With r2SCAN, we obtain for SnGeC₄Si₂ (I4̄) a compression modulus of 192 GPa.
Calculations on PbAtI (Cm) with r2SCAN+rVV10 yield an electron effective mass of 0.28 m0.